DFT results

Formula & Symmetry & Functional & Largest atom-resolved magnetic moment [μ_B] & Saturation magnetic polarisation Js [T] & Energy of the lowest non-ferromagnetic order relative to the ferromagnetic state [meV per magnetic atom] \\
\hline
BaCu2As2O8 & P21/c, No. 14 & r²SCAN & 0.69 & 0.00 & -13 \\
Mn2Te3O8 & C2/c, No. 15 & r²SCAN+U & 4.17 & 0.00 & -11 \\